Calculated properties

compound	symmetry	method	result
AgBaLiSe2	P3m1, No. 156	r²SCAN+rVV10	enthalpy of formation -1.4 eV per atom
BePd7	R3, No. 146	r²SCAN, from the Fermi surface	mean plasma energy ħω_p 2.10 eV